DFT results

Within r2SCAN, the (100) surface plane of LaRhSiN (space group No. 129) (t_film = 7.9 Å) is found to have a surface energy of 1.6 J/m2.
The (11-20) surface plane of PtCu2Al2 (space group No. 156) (t_film = 8.1 Å) was studied in BLYP (remark: doubtful: it includes the strain energy of another functional's geometry), where its surface energy equals 0.8 J/m2.
Within mBEEF, the (001) surface plane of Ca3MgIn (space group No. 63) (t_film = 10.9 Å) (remark: doubtful: it includes the strain energy of another functional's geometry) is found to have a surface energy of 0.6 J/m2.
Within PBEsol, the (001) surface plane of AuIn (space group No. 63) (t_film = 10.7 Å) is found to have a surface energy of 0.9 J/m2.
Within HSE06, the (110) surface plane of Fe3Co2Ni3 (space group No. 99) (t_film = 5.2 Å) (remark: doubtful: it includes the strain energy of another functional's geometry) is found to have a surface energy of 1.7 J/m2.
The (10-10) surface plane of CoNi2Ga6 (space group No. 164) (t_film = 13.8 Å) was studied in r2SCAN, where its surface energy equals 1.5 J/m2.
The (11-20) surface plane of rhombohedral lanthanum cobalt manganite (t_film = 5.5 Å) was studied in SevenNet-0 (machine-learned potential), where its surface energy equals 0.7 J/m2.
Within r2SCAN, the (110) surface plane of Nb4Ru5Zn (space group No. 123) (t_film = 4.4 Å) is found to have a surface energy of 2.1 J/m2.
Within optB88-vdW, the (110) surface plane of Sc4Ru3Si (space group No. 123) (t_film = 6.9 Å) (remark: doubtful: it includes the strain energy of another functional's geometry) is found to have a surface energy of 1.9 J/m2.
The (11-20) surface plane of Rh3NiGa2 (space group No. 164) (t_film = 4.2 Å) was studied in r2SCAN+rVV10 (remark: doubtful: it includes the strain energy of another functional's geometry), where its surface energy equals 2.2 J/m2.
Within PET-MAD-S 1.6 (machine-learned potential), the (100) surface of WRh (space group Pmma) (6.6 Å film) is found to have a surface energy of 2.9 J/m2.
Within PBEsol, the (0001) surface plane of Mg2Sc2Ag3 (space group No. 166) (t_film = 14.2 Å) is found to have a surface energy of 0.8 J/m2.